DFT results

Crystal & System & Theory & Remark & Reaction energy for desorption [eV] \\
\hline
otherwise clean GaAs(110) & reaction Cl* → Cl(g) (desorption of a radical) at a surface Ga atom, a neighbouring As bears nothing, 1.35 nm² cell & rev-vdW-DF2//r²SCAN+rVV10 & not checked against measurements & 2.72 \\